- greenockite (cadmium sulphide), -1% uniaxial strain along [0001]: r2SCAN+D3(BJ)-ATM total energy per atom referenced to zero strain 0.487 meV atom⁻¹, tension-positive uniaxial stress -0.613 GPa
- Cd3Zn2Se2Te3 (space group Imm2), -2% biaxial strain in the (010) plane: r2SCAN meta-GGA total energy per atom referenced to zero strain 5.964 meV atom⁻¹, average in-plane stress (tensile positive) -1.605 GPa
- lithium niobate-type zinc metagermanate, +2% uniaxial strain along [11-20]: r2SCAN meta-GGA total energy per atom referenced to zero strain 3.820 meV atom⁻¹, tension-positive uniaxial stress 6.454 GPa
- RbTlIn2Cl4 (space group P2/m), +2.4% biaxial strain in the (010) plane: OFR2 total energy per atom referenced to zero strain 1.698 meV atom⁻¹, average in-plane stress (tensile positive) 0.634 GPa
- Ga3AlNAs3 (space group Pm), +0.5% biaxial strain in the (001) plane: MACE-MPA-0+D3(BJ) (machine-learned potential) total energy per atom referenced to zero strain 0.384 meV atom⁻¹, average in-plane stress (tensile positive) 0.639 GPa
- AgCuGa2O4 (space group P-6m2), -1.2% biaxial strain in the (0001) plane: DFT (PBEsol) total energy per atom referenced to zero strain 3.111 meV atom⁻¹, average in-plane stress (tensile positive) -3.726 GPa
- rock-salt magnesium selenide, +3% biaxial strain in the (110) plane: SCAN total energy per atom referenced to zero strain 15.62 meV atom⁻¹, average in-plane stress (tensile positive) 4.014 GPa
- LaIBr2 (space group Cmc21), +2% uniaxial strain along [100], other dimensions held: rVV10 total energy per atom referenced to zero strain 2.356 meV atom⁻¹, tension-positive uniaxial stress 1.069 GPa
- magnesium cyanamide (space group R-3m), +0.75% biaxial strain in the (0001) plane: SevenNet-0 (machine-learned potential) total energy per atom referenced to zero strain 0.498 meV atom⁻¹, average in-plane stress (tensile positive) 0.947 GPa
- Pb4Se2STe (space group Cm), +1% uniaxial strain along [001]: r2SCAN meta-GGA total energy per atom referenced to zero strain 0.496 meV atom⁻¹, tension-positive uniaxial stress 0.527 GPa
- In5NP2As2 (space group R3m), -0.8% biaxial strain in the (0001) plane: MACE-MPA-0 (machine-learned potential) total energy per atom referenced to zero strain 1.284 meV atom⁻¹, average in-plane stress (tensile positive) -1.015 GPa
- delafossite silver indium oxide (space group R-3m), -2% uniaxial strain along [11-20]: r2SCAN meta-GGA total energy per atom referenced to zero strain 2.696 meV atom⁻¹, tension-positive uniaxial stress -2.961 GPa